DFT results

Cd2Sn2PSb3 (C2) by MS1 (remark: doubtful: the k-points may have missed a band edge, or a crossing of bands) -> calculated gap between filled and empty levels 0.113 eV
InCaO₂Cl (C2/m, monoclinic), (100) slab, 5.4 Å film by PBEsol -> surface energy 0.74 J/m²
Cd2AlBiO6 (R3) by r2SCAN0 (remark: doubtful) -> calculated widest gap near the Fermi level 3.181 eV
Ir3Si2 (P-3m1), (11-20) surface, 7.9 Å film by optB86b-vdW (remark: doubtful: it includes the strain energy of another functional's geometry) -> surface energy 2.47 J/m²